Calculated properties

Within r2SCAN, Hf5 Nb1 Si4 (space group No. 83) is found to have a resistivity × MFP, worst axis of 16.1 ×10⁻¹⁶ Ω m².
Cu1 Fe4 Zr5 (space group No. 123) was studied in r2SCAN, where its magnetic moment per atom equals 0.0 Bohr magnetons per atom.
Within r2SCAN, Al6 Pd1 (space group No. 63) is found to have an average volume per atom of 16 Å³/atom.
EuClF (space group P4/nmm) was studied in r2SCAN, where its formation energy per atom equals -3.3 eV atom⁻¹.
Within r2SCAN, P2 V1 W1 (space group No. 164) (remark: metallic, and in good metals electrons carry most of the heat) is found to have a carrier thermal conductivity at 300 K according to the Wiedemann–Franz law of 35 W m⁻¹ K⁻¹, a bulk modulus divided by modulus of rigidity of 1.38, a longitudinal sound velocity of 6.88 km/s, a transverse speed of sound of 4.18 km/s, a Debye-averaged speed of sound of 4.61 km/s, a θD of 573 K and a minimum phonon thermal conductivity of 1.5 W m⁻¹ K⁻¹.
Within r²SCAN+U shifted to the HSE06 gap, Bi2 Ni1 O6 Tl1 (space group No. 146) is found to have a n(E ⊥ c) at 589 nm of 3.02 and a n (E ∥ c, λ = 589 nm) of 2.45.
Within r2SCAN, Ca2 P3 Pt7 Ti1 (space group No. 119) is found to have a density of states at the Fermi energy of 0.41 per eV per atom.
Within r²SCAN+rVV10, As1 Sb3 Sn1 (space group No. 9) is found to have an E(VB) − E(VB−1) of 0.13 eV.
Mg2AgZn (space group Pmmm) was studied in r2SCAN, where its density of states at the Fermi energy equals 0.27 per eV per atom.
C16H20Co3N14O12 (space group No. 2) was studied in r²SCAN+rVV10, where its closest O–H contact distance equals 0.97 Å, its closest C–H contact distance equals 1.08 Å, its N–N nearest-neighbor distance equals 1.15 Å, its closest C–O contact distance equals 1.25 Å, its closest C–N contact distance equals 1.34 Å and its C–C nearest-neighbor distance equals 1.38 Å.
Within HSE06, Cs1 O6 W2 (space group No. 141) is found to have a size of the largest magnetic moment inside any tungsten atomic sphere of 0.23 μ_B.
Cu4(PO4)3 (space group P-1) was studied in r2SCAN, where its splitting between the top valence band and the next same-spin band equals 0.00 eV.